First-principles data

Task: estimate the r²SCAN on HSE06 geometries result for Ba on Hf's site next to interstitial H in monoclinic HfO2 (P21/c) (charge 0, spin 1/2, about C1 symmetry, nucleus: Hf with 7 O at 1.98 to 2.35 Å, 2.28 Å from the atom with the most spin) (remark: this charge is never the stable one; the isotropic part lacks core polarization).
Answer: Hf-177 isotropic HFCC -18.8 MHz and dipolar ¹⁷⁷Hf hyperfine coupling constant T (A∥ = a_iso + 2T) -0.56 MHz